Simulation summary

Task: estimate the DFT-r2SCAN result for Mo solute in trinickel silicide (Pm-3m, cubic) (element-rich limits at μi = μi(pure element) or where a vacancy formation energy reaches zero, other compounds neglected) (remark: not checked against measurements).
Answer: equilibrium activation energy of diffusion as an interstitial, from its most stable site (Ni-rich) 6.32 eV and equilibrium activation energy of diffusion as an interstitial, from its most stable site (Si-rich) 5.49 eV

Q: What does RPBE at r2SCAN's lattice give for a N–Sc defect pair (N_O–Sc_Mg) in magnesium oxide (Fm-3m, cubic) (charge 0, C4v symmetry, local vibrational mode: the only one, mainly a stretch of Sc-N) (remark: its lab check passed, but had no case like this)?
A: The harmonic wavenumber is 743 cm-1.

Q: What does binary-encounter-Bethe (BEB) theory on G0W0 levels//ωB97X-D3(BJ) give for gaseous HfH(NMe2)2 (name: bis(dimethylamido)hydridohafnium) (remark: not checked against measurements)?
A: The total electron-impact ionization cross section at 50 eV is 22.8 Å², the total electron-impact ionization cross section at 70 eV is 23.6 Å², the total electron-impact ionization cross section at 100 eV is 22.6 Å², the total electron-impact ionization cross section at 200 eV is 17.7 Å², the total electron-impact ionization cross section at 500 eV is 10.2 Å² and the total electron-impact ionization cross section at 1000 eV is 6.18 Å².

Task: estimate the HSE06 on r2SCAN geometries result for a Ga atom (bonded to 4 O; to 5 O without the defect; 2.37 Å from the defect) at an O vacancy (charge 0; the missing O was bonded to 3 Ga; nearest metals Ga at 1.9 Å, Ga at 2.2 Å, Ga at 2.4 Å, Ga at 2.6 Å and Ga at 3.9 Å) in amorphous In-Ga oxide (In:Ga = 1:5) (remark: such values missed their lab check; a learned potential made the glass).
Answer: quadrupole coupling C_Q of ⁷¹Ga 27.8 MHz

Q: What does ωB97M-V/SMD//B3LYP-D4 with no outer waters give for [Hf(C3H4O3)(OH)4]²⁻ dissolved in water (distorted octahedral, singlet, ligand bound by 1 alcohol O and 1 carboxyl O; ligand, in any protonation state: L-lactate)?
A: The HOMO energy is -9.239 eV, the LUMO energy (may be a diffuse state) is 0.909 eV, the continuum solvation energy is -842.1 kJ/mol and the dipole moment (about the center of mass) is 4.68 D.

Task: estimate the DFT-r2SCAN result for the 13 O atoms (those within 4 Å of the defect) at an O vacancy holding two H (charge 0; as two H on metals; the missing O was bonded to 4 Zn; nearest metals Zn at 1.7 Å, Zn at 2.0 Å, Zn at 2.1 Å, Zn at 2.6 Å and In at 3.1 Å) in a-In-Zn-O (cation ratio In:Zn = 1:5) (remark: not checked against measurements; a learned potential made the glass).
Answer: mean initial-state O 1s binding-energy shift (relative to the same atoms without the defect) -0.02 eV

Q: What does LAK on r2SCAN+rVV10 geometries give for hexagonal 2H-MoS2 (P63/mmc) with S sites 1.56% occupied by Cl (5.8×10²⁰ dopants/cm³) (3D bulk layered phase, charge-neutral ordered dopants, undoped r2SCAN+rVV10 cell, dopant site with only a mirror plane (m), no spin-orbit) (remark: not checked against measurements; another form is close in energy, and other methods may prefer it; one dopant per cell can't show mixed charge states)?
A: The number of free carriers per dopant in the host's bands is 0.00.

Q: What does DFT-r2SCAN give for an Al–C defect pair (Al_Si–C_i) in 4H-silicon carbide (P63mc, hexagonal) (4H polytype, charge +3, Cs symmetry, local vibrational mode: the 5th highest of 7 found about its light atoms, in a phonon gap) (remark: its lab check passed, but had no case like this; further local modes may be missing)?
A: The harmonic wavenumber is 670 cm-1, the harmonic wavenumber (¹³C in place of ¹²C at the defect's C) is 667 cm-1 and the harmonic wavenumber (¹³C in place of ¹²C at a C 2.12 Å from the defect's Al) is 663 cm-1.